Crystal & Case & Theory & Remark & Minimum bond distance r$_{min}$(Cu–Cu) [Å] & Longest Cu–Cu bond [Å] & Cu(surface)-Al(adsorbate) bond distance [Å] \\
\hline
bare Cu(111) & surface Cu atom (bonded to 9 Cu, and to Al of the adsorbate; level with the adsorbate-free surface's top heavy atom) beside reacted AlH3(NEtMe2) (split into C4H13AlN (on Cu) and H (on Cu)), coverage 1.14 per nm² & r²SCAN+rVV10 & other products may be lower & 2.48 & 2.58 & 2.76 \\